Calculated properties

According to r2SCAN+rVV10, Co_2/α-cristobalite SiO2(101), Cl coverage 4.9 per nm² (no chemical reaction with the support) (remark: this method missed its lab check; rests on an intact structure that is metastable against reacting with the surface; the flat form may be barely stable, or a saddle) has an energy of the heaped or upright form less the flat-lying form of 0.16 eV.

At the PBEsol ΔSCF on r2SCAN+rVV10 geometries level, a Cl atom (bonded to Nb, and to Hf of the surface) of intact adsorbed NbCl5 on amorphous HfO2 with 6.7 OH per nm² (coverage 0.84 per nm²) (remark: its lab check passed, but had no case like this; one small patch, and a learned potential made the glass; a bond of the surface opens) shows a core-level Cl 2p3/2 binding energy (from the vacuum level of the adsorbate-free surface, calibrated to one measured line) of 203.17 eV.

At the HSE06 ΔSCF on r2SCAN+rVV10 geometries level, an N atom (in C8H24N4Ta; bonded to 2 C and Ta; N-C 1.45 to 1.46 Å, N-Ta 2.04 Å) of the adsorbed product of the step Ta(NMe2)5 → Ta(NMe2)4* + NMe2* on adsorbate-free Ge(100) with buckled Ge-Ge dimers in a p(2×2) arrangement (at a coverage of 0.78/nm²) (remark: its lab check passed, but had no case like this; the product may have lower forms) shows a core-level N 1s binding energy (from the vacuum level of the adsorbate-free surface, calibrated to one measured line) of 403.25 eV.

At the r2SCAN+rVV10 level, the etch step *AlF + *N + HF(g) + H2O(g) → *AlF-F + *N-H + H2O(g), where F is shared with Al (HF splitting its H-F bond over AlF and N, with H2O as the proton's relay) on F/H-terminated AlN(10-10) (one F per surface Al, one H per surface N) (lateral cell size: 0.93 nm²) (remark: not checked against measurements; a better way to the gas may need less) shows an overall barrier (largest rise from any state to a later one, desorption included) of 2.63 eV.

According to HSE06 on r2SCAN geometries, an O atom (bonded to 2 Ga and 1 Zn; 3.20 Å from the defect) (the lower in coupling of 2 such) at an O vacancy (charge +2; the missing O was bonded to 3 Ga; nearest metals Ga at 1.9 Å, Ga at 1.9 Å, Ga at 2.1 Å, Ga at 3.2 Å and Zn at 3.5 Å) in non-crystalline Ga-Zn oxide of metal composition Ga:Zn = 2:1 (remark: such values missed their lab check; a learned potential made the glass; includes a lasting rearrangement of the glass; the sign means little, as η is near 1) has a quadrupole coupling C_Q of ¹⁷O of -5.60 MHz.

At the LAK on r2SCAN geometries level, an O atom (bonded to 3 Ga; 3.87 Å from the defect) at an O vacancy (charge 0; the missing O was bonded to 1 In, 1 Ga and 1 Zn; nearest metals Ga at 1.7 Å, In at 1.8 Å, Zn at 1.9 Å, Ga at 3.7 Å and In at 4.0 Å) in amorphous In-Ga-Zn oxide (In:Ga:Zn = 1:2:1) (remark: such values missed their lab check; a learned potential made the glass) shows a quadrupole coupling C_Q of ¹⁷O of 4.55 MHz.

According to PW6B95-D3(BJ) on a saddle from the learned potential OrbMol-v2, the gas-phase oxygen transfer Ru(CH3)Cp(CO) + N2O → RuO(CH3)Cp(CO) + N2 (remark: not checked against measurements; DFT didn't confirm this saddle; a far lower saddle may exist) has a transition-state electronic energy relative to the separated reactants (triplet path, step 2 of 2) of 61.4 kJ/mol.

At the ωB97M-V/SMD//B3LYP-D4 level, the aqueous cleavage of the Ti-O bond of Ti(OH)3-OTi(OH)3 (a cluster model of TiO2) by acid hydrolysis with H3O⁺ (4 further explicit waters, etchant at 1 mol/L, hydrolysis) (remark: this method missed its lab check; the change with temperature is unreliable; the metal has fewer neighbors than in many solids, so may react far more easily than its film; the metal may hold too few waters; ωB97M-V's barriers on metals are below measured ones; forms with a further bridge, which can be much lower, were left out) shows a Gibbs energy barrier at 80 °C (largest rise from the reactants or any minimum reached first) of 51.6 kJ/mol, a log10 of the Eyring rate per bond in s⁻¹ (80 °C, 1 mol/L of etchant) of 5.2, a Gibbs energy barrier at 160 °C (largest rise from the reactants or any minimum reached first) of 52.4 kJ/mol and a log10 of the Eyring rate per bond in s⁻¹ (160 °C, 1 mol/L of etchant) of 6.6.

According to r2SCAN+rVV10, a surface O atom (bonded to Si, and to Hf of the adsorbate; level with the adsorbate-free surface's top heavy atom) beside reacted Hf(NMe2)4 (turned into C8H25HfN4 (with H from the slab, on O)) on Si0.5Ge0.5(100) with OH and H coadsorbed at the Si and Ge sites, respectively, of every dimer, on alternate sides of the row (at a coverage of 0.82/nm²) (remark: one random arrangement of the alloy; other products may be lower) has a bond length O-Si of 1.62 Å and a bond length O-Hf (to the adsorbate) of 1.98 Å.

According to DLPNO-CCSD(T)/CBS//B3LYP-D4 plus ωB97M-V/SMD solvation, the aqueous oxidation of the Si-H bond of SiH3-H by ClO⁻ (3 further explicit waters, etchant at 1 mol/L, multistep oxidation) (remark: this method missed its lab check; only the oxidant's O transfer was searched, and its Cl transfer may be much faster) has a Gibbs energy barrier at 25 °C (largest rise from the reactants or any minimum reached first) of 89.4 kJ/mol and a log10 of the Eyring rate per bond in s⁻¹ (25 °C, 1 mol/L of etchant) of -2.9.

At the PBEsol on r2SCAN geometries level, diffusion of interstitial platinum in hexagonal V2AlC (vanadium aluminium carbide) [P6_3/mmc] (remark: not checked against measurements) shows a migration barrier (within the (001) plane) of 0.31 eV, a upper bound on the migration barrier (in all three dimensions) of 9.76 eV and a solution energy at the highest saddle (against bulk Pt) of 2.09 eV.

At the r2SCAN-D4/SMD//B3LYP-D4 level, the aqueous reaction GeH3-OH + H3O⁺ (acid hydrolysis of the Ge-O bond) (with 3 extra explicit water molecules and 1 M etchant, via an associative route) (remark: this method missed its lab check; the change with temperature is unreliable) shows a log10 of the Eyring rate per bond in s⁻¹ (80 °C, 1 mol/L of etchant) of 7.2 and a log10 of the Eyring rate per bond in s⁻¹ (160 °C, 1 mol/L of etchant) of 6.8.

At the PW6B95-D3(BJ)//ωB97X-D3(BJ) level, the gas-phase protolysis Pt(NH2)F5 + NH3 → Pt(NH2)2F4 + HF (remark: the same calculation in ωB97M-V missed its lab check on activation energies; strong spin-orbit coupling is left out) shows an activation enthalpy at 298 K (from separated reactants, triplet path) of 1.4 kJ/mol.

According to DFT-r2SCAN, C on Si's site near the interface of SiO2 on the polar faces of 4H-SiC (model 3) (0.8 Å into the 4H-SiC from interface 1, the Si face, (0001), of 4H-SiC against SiO2, at a site bonded to 3 C + 1 O) (remark: one site in one model; the same calculation in HSE06 missed its lab check) has an effective correlation energy U (charge 0) of 2.12 eV and an effective correlation energy U (charge -1) of 0.83 eV.

According to HISS, the F-decorated V_N near the interface of h-BN on 1L WSe2 (1.9 Å into the h-BN from interface 1) (remark: one site in one model; a metastable level in HSE06; includes a wider rearrangement of the stack; the same calculation in HSE06 missed its lab check) has a transition level above valence band of monolayer WSe2 (+2/+1) of 0.53 eV.

According to HISS, Hg on In's site in bixbyite In2O3 [Ia-3] (on the In site with 6 O neighbours at a mean 2.19 Å, net spin 1 μB at charge 0 and 0 μB at charge -1) has a mass-weighted displacement ΔQ between the charge states (0/-1) of 2.17 amu^½ Å and a largest displacement of an atom between the charge states (0/-1) of 0.20 Å.

At the optB88-vdW//rev-vdW-DF2 level, SiHI2 adsorbed on Si-terminated IrSi(011) (axes b < a < c) precovered with 2.5 CH2CHCH2 per nm² (periodic surface cell of 1.57 square nanometres) (remark: the same calculation in rev-vdW-DF2 missed its lab check on clean surfaces; the layer rearranges into a higher form than its reference, and a lower one may exist) shows a formation energy (against HI(g), SiH4(g) and H2(g)) of -3.06 eV.

According to r2SCAN+rVV10, a bilayer of WSiGeN4 (N-Si-N-W-N-Ge-N from the bottom) on WSi2N4 in AbBcBbA CaAbAaC stacking (site order bottom to top, uppercase = anion, coherently strained layers) (remark: not checked against measurements) has an energy relative to AbBcBbA BcCaCcB stacking of 0.03 meV per unit cell, an interlayer spacing between the facing atomic planes of 3.000 Å, an electrostatic potential step (vacuum above minus below) of -698.0 mV, an interlayer shear mode of rigid layers of 15.3 cm-1, an interlayer breathing mode of rigid layers of 27.2 cm-1 and an electron transfer from the lower layer to the upper of 2.91 ×10¹² cm⁻².

According to PW6B95-D3(BJ)//ωB97X-D3(BJ), the gas-phase insertion WH2Cp2 + SiF2 → WH(SiHF2)Cp2 (remark: the same calculation in ωB97M-V missed its lab check on transition metals' reaction enthalpies) has a reaction enthalpy at 298 K of -196.3 kJ/mol.

At the PBEsol ΔSCF on r2SCAN+rVV10 geometries level, a surface Rh atom (bonded to 9 Rh, and to C and Ni of the adsorbate; 0.1 Å above the adsorbate-free surface's top heavy atom) beside the adsorbed product of the step Ni(CO)4 → Ni(CO)3* + CO* on bare (111)-oriented rhodium surface (at a coverage of 1.01/nm²) (remark: its lab check passed, but had no case like this; the product may have lower forms) shows a core-level Rh 3d5/2 binding energy (from the Fermi level, calibrated to one measured line) of 306.90 eV and a core-level Rh 3d5/2 binding-energy shift (relative to the substrate's own line) of -0.32 eV.

According to DFT-HSE06, an aluminum–hydrogen defect pair (Al_Si–H_i) in tetragonal ZrSiO4 (zirconium(IV) silicate) [I4_1/amd] (ground-state structure at each charge state q) (remark: the pair may not be bound; not checked against measurements) has a transition level above valence band (0/-2) of 5.23 eV, a pressure coefficient of the transition level's height above the valence band (0/-2) of 11 meV/GPa and a pressure coefficient of the transition level's depth below the conduction band (0/-2) of 17 meV/GPa.

According to DFT-r2SCAN, a copper–vacancy defect pair (Cu_Zn–V_Zn) in wurtzite zinc monoxide (spin state with total moment 3 μB for defect charge 0 and 2 μB for defect charge -1) (remark: such values missed their lab check) has an emission width at 0 K (electron capture at charge 0) of 0.30 eV.

At the DFT-r2SCAN level, WC [P-6m2] (WC-type structure, in biaxial tension in (11-20), equal strains in the plane, free along its normal) (remark: past the first instability in r2SCAN) shows a strain energy (at 12% biaxial strain) of 671.1 meV/atom, a strain energy (at 14% biaxial strain) of 862.3 meV/atom, a strain energy (at 16% biaxial strain) of 1057.3 meV/atom and a strain energy (at 18% biaxial strain) of 1233.4 meV/atom.

According to PBEsol on HSE06 geometries, a Ge dangling bond (backed by three Ge) with N in place of the Ge (charge 0; 1.1 Å into the Ge from the interface; nearest its centre are N at 0.0 Å, Ge at 1.9 Å and Ge at 1.9 Å) in a stack of Al2O3 on Ge(001) (remark: atoms' shifts narrowly missed their lab check; one small model of the interface) has an initial-state Ge 2p binding-energy shift caused by the defect (mean over 2 atoms 4.0 Å from the defect's centre, the lower in value of 2 sorts there) of -0.01 eV and an initial-state Ge 2p binding-energy shift caused by the defect (one atom 4.0 Å from the defect's centre, the higher in value of 2 sorts there) of 0.02 eV.